We ran transition-state theory on ωB97M-V//r2SCAN+rVV10 on tetrakis(dimethylamido)hafnium adsorbed on a full inhibitor layer of 1,3-diisopropylimidazol-2-ylidene (bound by IiPr + H* → C9H17N2*; 0.7 per nm²) on amorphous SiO2 with 4.1 OH per nm² (1.45 nm² cell) (remark: not checked against measurements; one patch of a glass that a learned potential made; the slab has a lower form; with estimated vibrations) and found that its Arrhenius activation energy of molecular desorption at 250 °C is 1.44 eV, its log10[k_des,mol (s⁻¹)] at 150 °C is 5.2, its log10[k_des,mol (s⁻¹)] at 250 °C is 8.5 and its log10[k_des,mol (s⁻¹)] at 350 °C is 10.7.
We ran transition-state theory on rev-vdW-DF2//r2SCAN+rVV10 on bis(ethylcyclopentadienyl)ruthenium adsorbed on a full inhibitor layer of methanesulfonic acid (bound by MeSO3H → CH3SO3* + ½ H2; 5.7 per nm²), less one molecule per cell, on Ru (0001), bare (1.57 nm² supercell) (remark: not checked against measurements; with estimated vibrations) and found that its Arrhenius activation energy of molecular desorption at 250 °C is 0.60 eV, its log10[k_des,mol (s⁻¹)] at 150 °C is 11.1 and its log10[k_des,mol (s⁻¹)] at 250 °C is 12.5.